Calculated properties

Task: estimate the HSE06@PBE result for the (1 1 1) surface of Cs2SnI6 (Fm-3m) (t_film = 13.9 Å).
Answer: calculated smallest direct gap 1.208 eV

Task: estimate the r²SCAN result for the (0 1 0) surface of SiSn (Cm) (8.4 Å layer with hydrogen surface passivation).
Answer: calculated smallest direct gap 1.197 eV